Simulation summary

LiF2H (space group R-3m), +1% biaxial strain in the (0001) plane by PBE+D3(BJ) -> E_strained − E_unstrained 0.431 meV per atom, ⟨σ∥⟩ (tension positive) 0.822 GPa
CeAgCuGe2 (space group I-4m2), -0.5% biaxial strain in the (001) plane by PET-OMat-S (machine-learned potential) -> E_strained − E_unstrained 0.352 meV per atom, ⟨σ∥⟩ (tension positive) -0.591 GPa
ZrSn3S8 (space group R-3m), +0.8% uniaxial strain along [0001] by PBE -> E_strained − E_unstrained 0.336 meV per atom, uniaxial tensile stress (negative in compression) 0.548 GPa, harmonic average of the effective mass of holes over crystal directions 1.011 m₀
TaNb2N3 (space group P-6m2), +0.75% biaxial strain in the (0001) plane by PET-OMat-S (machine-learned potential) -> E_strained − E_unstrained 2.776 meV per atom, ⟨σ∥⟩ (tension positive) 5.282 GPa
Ba2ZrSnO6 (space group P4/mmm), +2% uniaxial strain along [110], other dimensions held by PBEsol -> E_strained − E_unstrained 4.780 meV per atom, uniaxial tensile stress (negative in compression) 5.448 GPa
Ga3PAs2 (space group Pmm2), +3% biaxial strain in the (100) plane, other dimensions held by PET-OMat-S (machine-learned potential) -> E_strained − E_unstrained 18.91 meV per atom, ⟨σ∥⟩ (tension positive) 4.153 GPa
As2SeS2, nanosheet, +2% biaxial strain in its plane by PET-OMat-S (machine-learned potential) -> E_strained − E_unstrained 2.499 meV per atom, mean in-plane stress (σxx + σyy)/2 (negative in compression) 0.362 N/m
rock-salt SrTe (space group Fm-3m), +1.2% uniaxial strain along [001] by LDA -> E_strained − E_unstrained 1.350 meV per atom, uniaxial tensile stress (negative in compression) 1.059 GPa
InGaAlSb3 (space group P3m1), -1% uniaxial strain along [1-100] by PBEsol -> E_strained − E_unstrained 0.521 meV per atom, uniaxial tensile stress (negative in compression) -0.586 GPa
antiperovskite Ca3PbO (space group Pm-3m), +2% uniaxial strain along [110], other dimensions held by r2SCAN -> E_strained − E_unstrained 3.164 meV per atom, uniaxial tensile stress (negative in compression) 2.382 GPa
LiAgSe (space group P4/nmm), +2% biaxial strain in the (001) plane by PBE -> E_strained − E_unstrained 3.155 meV per atom, ⟨σ∥⟩ (tension positive) 1.319 GPa
HfMn3Fe3Ge6 (space group P2), -1% uniaxial strain along [100] by PET-OMat-S (machine-learned potential) -> E_strained − E_unstrained 1.012 meV per atom, uniaxial tensile stress (negative in compression) -2.288 GPa
LaYO3 (space group P3m1), -3.6% biaxial strain in the (11-20) plane by PBE -> E_strained − E_unstrained 19.87 meV per atom, ⟨σ∥⟩ (tension positive) -5.896 GPa
GaAlAsSb (space group R3m), +2% biaxial strain in the (10-10) plane by PBE -> E_strained − E_unstrained 7.401 meV per atom, ⟨σ∥⟩ (tension positive) 2.144 GPa
Pb2AlNbO6 (space group P4/mmm), -1% biaxial strain in the (100) plane by PBE -> E_strained − E_unstrained 2.775 meV per atom, ⟨σ∥⟩ (tension positive) -3.342 GPa
WSSe, nanosheet, -1.5% biaxial strain in its plane by rSCAN -> E_strained − E_unstrained 7.934 meV per atom, mean in-plane stress (σxx + σyy)/2 (negative in compression) -2.754 N/m